We ran HSE06 on a Ga dangling bond (backed by two As and one O) with added H near the interface of Al2O3 on cation-terminated In0.5Ga0.5As(001) (0.3 Å into the In0.5Ga0.5As from interface 2, the lower cation-terminated (001) face of In0.5Ga0.5As against Al2O3) (remark: one site in one model; shallow levels aren't counted; a lower structure may be missing) and found that its defect charge q stable over the whole In₀.₅Ga₀.₅As bandgap is 0.00 e.